Simulation summary

Cs2MnHfSe4 in Fddd was studied in r2SCAN+rVV10, where its largest spin moment within a sphere equals 4.22 μB. C2H3KN4O4 in P2_1/c was studied in r2SCAN+rVV10, where its elastic constant (C46) equals -0.2 GPa.